Computed values

[PBEsol ΔSCF on r²SCAN+rVV10 geometries] clean (100) facet of the cubic polymorph of TaN (distorted structure), surface Ta atom (bonded to 5 N, and to As of the adsorbate; 0.6 Å below the adsorbate-free surface's top heavy atom; one of 2 alike) beside reacted AsH3 (split into AsH2 (on Ta) and H (on Ta)), surface concentration Γ = 0.65 nm⁻² (remark: its lab check passed, but had no case like this; the thin slab distorts; the surface is metastable, as it has a lower form; the slab is probably too thin, so it may be 0.4 eV off; other products may be lower): Ta 4f7/2 relative binding energy (substrate line set to zero) = -0.33 eV